DFT results

We ran GGA-PBEsol on the (11-20) surface of SrCa2N2 (P-3m1) (7.9 Å film) and found that its CBM depth below vacuum is 2.06 eV.
When a (001)-oriented FrVTe₂ surface (#15) (t_film = 11.3 Å) is calculated with r2SCAN+D3(BJ)-ATM, the work function is 4.10 eV.
When Hf2IrAl8 (P4/mmm) is calculated with r2SCAN+D3(BJ)-ATM, the mean density of states in a window of roughly ±0.4 eV centred on EF is 0.338 states/eV per atom.
We ran GGA-PBEsol on tantalum at the vanadium position (Ta_{V}) in Ag₂VPO₆ (#12) (1 of 4 replaced) and found that its length of lattice vector a is 12.70 angstrom, its unit-cell parameter b is 6.304 angstrom, its lattice parameter c is 6.252 angstrom, its mean dopant-site bond length (CN = 2) is 1.829 angstrom and its volume change per atom is 2.204 %.
We ran GGA-PBEsol on tellurium at the magnesium position (Te_{Mg}) in geikielite (MgTiO₃) (1 of 8 replaced) and found that its calculated largest spacing between adjacent energy levels near the Fermi level is 2.291 eV and its calculated HOMO-LUMO energy gap ΔEHL is 0.000 eV. In experiments on undoped MgTiO3 (R-3), the band gap is 3.7 eV (298 K).
We ran r²SCAN on a neutral gold-site vacancy (V_{Au}) in BaCaAu₂As₂ (#164) (24-atom supercell, referenced to the pure elements) (remark: doubtful) and found that its formation enthalpy is 0.79 eV.
When V substituting for Hf in HfZr2Cu (P4/mmm) (1 in 8) is calculated with HSE12s, the mean density of states in a window of roughly ±0.4 eV centred on EF is 0.744 states/eV per atom.
We ran GGA-PBEsol on a (100)-oriented YNiZnSi₂ surface (#119) (t_film = 5.9 Å) and found that its mean density of states in a window of roughly ±0.2 eV centred on EF is 0.609 states/eV per atom.
When bismuth at the arsenic position (Bi_{As}) (site 3 of 5) in In₄Ga₄P₃As₅ (#6) (1 of 10 replaced) is calculated with HISS+SOC, the calculated largest spacing between adjacent energy levels near the Fermi level is 0.999 eV and the calculated HOMO-LUMO energy gap ΔEHL is 0.999 eV.
We ran r²SCAN on a neutral indium-site vacancy (V_{In}) in FeNi₂InC (#123) (30-atom supercell) (remark: not the ground state; doubtful: two programs disagree under PBEsol) and found that its total spin moment ms of the cell is 10.23 Bohr magnetons and its largest atomic spin magnetic moment is 2.361 Bohr magnetons.
When bismuth at the magnesium position (Bi_{Mg}) in Mg₃HgS₄ (#215) (1 of 12 replaced) is calculated with r²SCAN, the substitution energy is 4.64 eV.
When CsVSe₃ (#20) is calculated with TPSSh (remark: doubtful), the calculated largest spacing between adjacent energy levels near the Fermi level is 0.248 eV and the calculated HOMO-LUMO energy gap ΔEHL is 0.248 eV.